Computed values

monoclinic zirconium oxide, substitutional Fe impurity at the Zr site (FeZr) by DD-RSH-CAM (remark: this method missed its lab check on levels) => ZPL energy for hole capture by the -2 charge state 4.45 eV, Franck–Condon relaxation energy on hole trapping by the -2 charge state 1.09 eV, mean phonon energy of the q → q + 1 hole-capture transition with q = -2 71 meV, lower-bound Huang-Rhys factor for capture of a hole by the defect with charge -2 15.3, classical hole capture barrier (q = -2) 2.58 eV, emission peak energy for radiative hole capture in charge state -2 3.36 eV
Rh in Fm-3m, free-standing 1.35 nm thick (110) film, 10 atomic layers, 300 K, current along [1-10] by PBEsol on rescaled r2SCAN geometries (remark: not checked against measurements; functionals differ widely on its moments) => conductance per unit width in the ballistic limit (Fermi energy shifted by -0.2 eV) 30.3 G₀/nm, conductance per unit width in the ballistic limit (Fermi energy shifted by -0.1 eV) 30.1 G₀/nm, conductance per unit width in the ballistic limit (Fermi energy shifted by +0.1 eV) 28.8 G₀/nm, conductance per unit width in the ballistic limit (Fermi energy shifted by +0.2 eV) 30.6 G₀/nm
bare Mo(110) surface, S atom (in C2H5S; bonded to C, and to 3 Mo of the surface) of the adsorbed product of the step EtSH → SEt* + H* (EtSH dissociates at a bond to H), θ = 0.89 nm⁻² by r2SCAN+rVV10 (remark: the product may have lower forms) => S–C bond length 1.85 angstrom, shortest adsorbate–surface S–Mo distance 2.41 angstrom, max. S-Mo bond length (adsorbate-substrate) 2.47 angstrom, z coordinate relative to the highest non-hydrogen atom of the slab without adsorbate 1.8 angstrom
O_i in a-InGaZnO4 (quench rate 270 K/ps), at a site where it rests at charge 0 as a peroxide ion, with O bonded to Zn at 1.91 Å, Ga at 2.05 Å, and O bonded to Ga at 1.98 Å, Zn at 1.99 Å by DD-PBE0 (remark: a learned potential made the glass; not checked against measurements, and a related check on crystals missed; a single hole may be bound too weakly; one site in one model) => defect correlation energy U_eff 0.00 eV
Ru(Me-amd)2(CO) adsorbed on Ru(10-15), Me-amd: N,N'-dimethylacetamidinate by rev-vdW-DF2 (remark: some starts fell apart, so it may be short-lived) => shortest Ru-Ru bond length at the adsorbate/surface interface 2.59 angstrom, d(N_ads–Ru_surf), shortest 2.08 angstrom, d(C_ads–Ru_surf), shortest 2.05 angstrom, maximum C-N bond length within the adsorbate 1.49 angstrom, max. C-C bond length (adsorbate) 1.51 angstrom, maximum Ru-N bond length within the adsorbate 2.31 angstrom
reaction RuCl4* + Si* → RuCl3* + SiCl* on Ru/Si-terminated CsCl-type RuSi(110) by r2SCAN+rVV10//rev-vdW-DF2 (remark: this method puts whole depositions too far uphill) => energy of reaction with all species adsorbed separately -0.79 eV
amorphous multicomponent oxide with In, Ga and Zn cations in a mole ratio of 1:2:1, O atom (of a hydroxyl; neighbours Zn at 1.94 Å (which has 4 O), Ga at 1.96 Å (5 O), Zn at 2.23 Å (5 O); H at 0.978 Å; 0.98 Å from the defect) at interstitial H (charge +1; as a hydroxyl; nearest metals Ga at 2.3 Å, Zn at 2.4 Å, Ga at 2.5 Å, Zn at 2.7 Å and Ga at 2.9 Å) by LAK on r2SCAN geometries (remark: such values missed their lab check; a learned potential made the glass; the sign means little, as η is near 1) => ¹⁷O quadrupolar coupling constant C_Q -5.50 MHz, quadrupole asymmetry parameter η 0.89
polar Pca2₁ Hf0.5Zr0.5O2 containing Al on 6.25% of cation sites together with compensating O-site vacancies on 1.56% of O sites, Hf15Zr15Al2O63 SQS supercell, one configuration, matched to the polar phase's (001) plane at 0% biaxial strain, own lowest-energy orientation by DFT-LDA (remark: not checked against measurements) => min(a_pc, b_pc, c_pc) 4.977 angstrom, median of the three pseudocubic lattice parameters 5.003 angstrom, length of the longest pseudocubic cell edge 5.179 angstrom